Computed values

formula & symmetry & case & functional & remark & result & observed \\
\hline
VWB4 & Pmmm & -2% uniaxial strain along [100] & PBEsol+DMFT & - & theoretical band gap 0.0 eV & - \\
UPtCu4 & F-43m & - & MACE-MPA-0 (machine-learned potential) & - & bulk modulus 138 GPa & - \\
chalcopyrite MgGeP2 & - & - & HSE12 & - & theoretical band gap 2.3 eV & MgGeP2 (sphalerite, F-43m): band gap 2.0 eV \\
YGa3 & Pm-3m & - & DFT-PBEsol & - & volume 19 Å³/atom & - \\
SnGeTe2 & P4/mmm & - & SevenNet-l3i5 (machine-learned potential) & - & volume 30 Å³/atom & - \\
Ca2LaInS4 & Imma, No. 74 & Imma site ordering, fraction of unlike pairs = 62% & r²SCANh & - & theoretical band gap 0.5 eV & - \\
La3AsOS2 & C2/m, No. 12 & - & DFT-r2SCAN & - & mean electron effective mass 0.63 m_e & - \\
TaCo2 & Fd-3m, No. 227 & biaxial ε_∥ = +0.75%, (001) plane & DFT-HSE06 & - & theoretical band gap 0.0 eV & - \\
OsO4 & I-42m, No. 121 & pressurized to 4 GPa & rSCAN & - & mean electron effective mass 1.68 m_e & - \\
GaAl4As5 & I-4m2, No. 119 & - & SCAN & - & formation energy -0.6 eV/atom & - \\
TlFeSe2 & C2/m, No. 12 & - & vdW-DF & not the ground state; doubtful & density of states within about 0.2 eV of the Fermi level 0.665 states/eV per atom & - \\
2H-AgAlO2 & - & +4.5% [0001]/[11-20] shear strain & DFT-r2SCAN & - & mean electron effective mass 0.52 m_e & - \\
Ge3Ga2Se3Te3 & R3m, No. 160 & - & rev-vdW-DF2 & - & density of states within about 0.4 eV of the Fermi level 0.253 states/eV per atom & - \\
SrRh2S6 & P-31m, No. 162 & - & r²SCAN-L & - & density of states within about 0.2 eV of the Fermi level 0.439 states/eV per atom & - \\
Zr3Ru2Cu & P4/mmm, No. 123 & - & DFT (LDA) & doubtful: it includes the strain energy of another functional's geometry & formation energy -0.4 eV/atom & - \\
Ag2SiS3 & Cc, No. 9 & - & PET-OMat-S (machine-learned potential) & - & lowest optical phonon at the zone centre (negative if imaginary) 25.12 cm⁻¹ & - \\